| compound | symmetry | case | method | remark | result |
|---|---|---|---|---|---|
| zinc-blende gallium phosphide | F4̄3m | Si substitutional on P, charge 0, spin 1/2, about Cs symmetry, nucleus: Ga with 3 P at 2.34 to 2.36 Å and 1 Si at 2.45 Å, 2.45 Å from the atom with the most spin | r2SCAN on HSE06 geometries | probably depends on the cell's size; sensitive to the k-mesh | net spin on the atom (in its Voronoi cell) 0.076 electrons |
| cubic Y2O3 | Ia-3 | Hf on Y's site next to interstitial O, charge +1, C1 symmetry, local vibrational mode: the only one, mainly a stretch of O-O | RPBE at r2SCAN's lattice | its lab check passed, but had no case like this | harmonic wavenumber 875 cm-1 |
| hafnon (hafnium silicate) | - | pair made of a P substitutional on Si and an Y substitutional on Hf, C1 geometry, q = -2 | PBEsol at r2SCAN's lattice | - | mean distance from P to 3 O neighbours (for the defect's P) 1.584 Å |
| conversion of adsorbed HCHO to adsorbed CH₂ plus adsorbed oxygen on Ru(0001) covered beforehand by 1.3 DMBD per nm² | - | 1.59 nm² cell, dmbd: 2,3-dimethylbutadiene | rev-vdW-DF2 | - | C-O distance in the transition state (breaking bond) 2.07 Å; magnitude of the transition state's imaginary frequency (rigid slab) 412 cm-1; net Bader charge on the adsorbate in the transition state -0.91 e; zero-point correction to the forward barrier -0.08 eV |
| the reaction cyclo[CH2CH2CH2CH2CH2]* → cyclo[CH2CH2CH2CH2CH]* + H* on Co/Si-terminated CoSi2(110) | - | - | harmonic transition-state theory on rev-vdW-DF2 | this method missed its lab check on barriers | log10 of the forward rate constant in s⁻¹ (200 °C) 2.8; log10 of the forward rate constant in s⁻¹ (300 °C) 4.4; log10 of the forward rate constant in s⁻¹ (400 °C) 5.6; log10 of the backward rate constant in s⁻¹ (300 °C, per site at unit coverages) 5.8; log10 of the reaction probability per collision from the gas (300 °C) -7.1 |
| CuCl(110) slab | - | reaction Cu* + SMe2(g) → Cu(SMe2)* at a top Cu atom (originally bonded to 3 Cl), 1.60 nm^2 surface supercell | r2SCAN+rVV10 | not checked against measurements; the whole slab distorted, so it may not be the real surface | reaction energy of the ligand's uptake -1.13 eV |
| Cl/In₀.₅Ga₀.₅As(110) with 1.4 Cl atoms nm⁻² adsorbed on the originally clean surface | - | removal of one surface atom as In(g), 1.46 nm^2 surface supercell | RPBE//r2SCAN+rVV10 | not checked against measurements; a rebuilt layer, which a real surface needn't reach; an upper bound; the alloy is an ordered stand-in | removal energy (at the easiest site found, with any ligands taken from the surface) 3.79 eV |
| H_i near the interfaces of the ZrO₂/SiO₂/Si(001) stack | - | 1.3 Å into the amorphous SiO2 from interface 1, the upper (001) face of Si against SiO2, bonded to 1 O at charge +1, bonded to 1 Si at charge -1, Fermi level at the VBM of Si, against H2 molecules | HISS | one site in one model; not converged with the cell's size; its depth differs with its charge; not checked against measurements | formation energy (charge -1) 2.15 eV |